Computed values

We ran r2SCAN on VAu₅ intermetallic [Cmmm] and found that its shear modulus is 33.0 GPa, its Young's modulus is 92.1 GPa, its Poisson ratio is 0.40, its density is 16.6 g/cm³, its hydrostatic bulk modulus is 147 GPa and its universal anisotropy index is 1.1. When LiAgHgI4 [I-4] is calculated with r2SCAN+rVV10, the shear modulus is 5.6 GPa, the Young's modulus is 15.1 GPa, the Poisson ratio is 0.35, the density is 5.44 g/cm³, the hydrostatic bulk modulus is 16.9 GPa and the universal anisotropy index is 1.7. We ran r2SCAN on Ag₂CdGeS₄ [I4̄2m] and found that its shear modulus is 16.3 GPa, its Young's modulus is 44.9 GPa, its Poisson ratio is 0.38, its density is 4.77 g/cm³, its hydrostatic bulk modulus is 61.5 GPa and its universal anisotropy index is 0.72. Measurements on Ag2CdGeS4 (orthorhombic, Pmn2_1, Pmn21) find a density of 4.8334 g/cm³ (X-ray density). We ran r2SCAN on the tantalum iron arsenide TaFeAs [F4̄3m] and found that its shear modulus is 110 GPa, its Young's modulus is 281 GPa, its Poisson ratio is 0.28, its density is 11.4 g/cm³, its hydrostatic bulk modulus is 213 GPa and its universal anisotropy index is 0.01.